Computed values

Formula & Space group & Theory & Calculated band gap [eV] \\
\hline
MgSn(AsO4)2 & C2/m & HSE06 & 3.80 \\
Pb7PtZr8O24 & No. 1 & B3LYP & 3.81 \\